ScGa2N3 (Imm2) / r²SCAN / average volume per atom 11.6 A^3/atom
W7Mo8Co (Pm-3m) / r²SCAN / average volume per atom 15.6 A^3/atom